DFT results

Q: What does r2SCAN+D3(BJ) give for a 2D sheet of α-GaTe (2 layers thick)?
A: The electron affinity is 3.50 eV.

Q: What does DFT-LDA give for a sheet of V2O5 [P21/c] (1 layer)?
A: The electron affinity is 6.74 eV.
In experiments on V2O5 (Pmmn), the electron affinity is 6.46 eV.

Task: estimate the HISS result for the (10-10) surface of CoPt2O6 [P-31m] (13.2 Å film) (remark: doubtful).
Answer: electron affinity 4.97 eV

Task: estimate the TPSS result for the MgCs2Cl4(100) surface [I4/mmm] (10.1-Å-thick slab).
Answer: electron affinity 1.18 eV

Q: What does MS-B86bl give for the GaInPSb(010) surface [Cm] (6.3-Å-thick slab)?
A: The electron affinity is 4.49 eV.

Task: estimate the HSE result for the VAgBaTe3(010) surface [P2_1/m] (8.5-Å-thick slab).
Answer: electron affinity 4.17 eV

Q: What does HSE06+D3(BJ) give for a sheet of As [P-3m1] (4 layers)?
A: The electron affinity is 4.19 eV.

Q: What does r²SCAN give for the BaSO4(100) surface [Pnma] (4.4-Å-thick slab)?
A: The electron affinity is 1.06 eV.

Task: estimate the TASK result for a 2D sheet of TiCl2 [R3m] (1 ML).
Answer: electron affinity 3.05 eV

Q: What does GGA-PBEsol give for the IrAsTe(100) surface [P2_1/c] (12.4-Å-thick slab)?
A: The electron affinity is 4.41 eV.

Q: What does DFT-LDA give for the AlTlPo2(101) surface [I4/mcm] (10.7-Å-thick slab)?
A: The electron affinity is 3.83 eV.

Q: What does HLE16 give for the (110) surface of Mg5ZnO6 [P-4m2] (11.9 Å film)?
A: The electron affinity is 2.58 eV.

Q: What does optB88-vdW give for the (010) surface of CdZnSeTe [Cc] (8.6 Å film)?
A: The electron affinity is 3.98 eV.

Task: estimate the AM05 result for the CaKSbI6(11-20) surface [P312] (15.7-Å-thick slab).
Answer: electron affinity 3.89 eV

Task: estimate the r2SCAN+D3(BJ) result for a sheet of TeSe2 [C2] (2 layers).
Answer: electron affinity 3.82 eV

Q: What does rMGGAC give for the AcHO2(100) surface [P2_1] (8.5-Å-thick slab)?
A: The electron affinity is 0.85 eV.